Q: What does r2SCAN meta-GGA give for Zr3Ir2Cu (Cmmm)?
A: The CIELAB lightness is 74, the CIE a* is 6, the CIELAB b* is 16 and the chroma C* is 17.